First-principles data

Q: What does r²SCAN+rVV10 give for In₄BiAs₃ (space group #215)?
A: The plasmonic quality factor −ε1/ε2 at 250 nm is 0.313.